Calculated properties

Formula; Symmetry; Case; Method; Remark; Result
O₄PbSn₃; -; copper-on-lead substitution in a sheet, 1 out of 4; revPBE+D3; doubtful; ionization potential 4.2 eV
HfN₄Ti₂Zr; C2/m; neutral missing nitrogen atom (next to 2 Hf, 3 Ti and 1 Zr), calculated in a cell of 32 atoms; PBEsol; -; density of states within about 0.4 eV of the Fermi level 0.390 states/eV per atom